Calculations on a freestanding HfO2 membrane with (011) faces and 5 cation layers, derived from the monoclinic P21/c polymorph (bare surfaces) with one-shot HSE06 on r2SCAN+rVV10 orbitals and geometries (remark: not checked against measurements; the k-mesh can miss a band edge) yield an ionization energy (IE) on the side with the higher vacuum energy of 7.34 eV, an ionization energy of the surface with the lower vacuum level of 6.76 eV, an electron affinity (EA) at the higher-vacuum-level face of 2.18 eV, an EA (lower-vacuum-level face) of 1.59 eV and a calculated band-gap energy (counting any surface states) of 5.2 eV.
With one-shot HSE06 on r2SCAN+rVV10 orbitals and geometries, we obtain for a free-standing Hf0.5Zr0.5O2 slab (parent phase: polar orthorhombic Pca21, orientation: (101), cation layers: 8) (c-axis polarization, alternating hafnium and zirconium planes, uncovered surfaces) (remark: this method missed its lab check; the k-mesh can miss a band edge) an IP (bulk VBM, P⁺ surface) of 6.35 eV and an ionization energy from the bulk VBM at the negative polar surface of 8.47 eV.
Calculations on a free-standing (110) film of 5 cation layers cut from monoclinic (P21/c) ZrO2 (bare) with HSE06 on r2SCAN+rVV10 geometries (remark: this method missed its lab check; the k-mesh can miss a band edge) yield an ionisation potential from the bulk valence band maximum at the higher-vacuum-level face of 6.82 eV and an ionization energy from the bulk VBM at the surface with the lower vacuum level of 6.79 eV.